Computed values

| formula | case | method | remark | log10 of the rate constant in s⁻¹ (200 °C) | log10 of the rate constant in s⁻¹ (300 °C) | log10 of the rate constant in s⁻¹ (400 °C) |
|---|---|---|---|---|---|---|
| near-surface N diffusion into the Si-terminated ZrSi2(021) slab | b > a > c, N adlayer at 9.8 atoms nm⁻², 6 per cell, its weakest-bound atom from the most stable surface site to the most stable site no deeper than 2.58 Å, other adatoms left on the surface | r2SCAN+rVV10 + harmonic transition-state theory on rescaled rev-vdW-DF2 geometries and vibrations | not checked against measurements; the layer reconstructs the surface, and other reconstructions may be lower | 7.0 | 8.1 | 8.8 |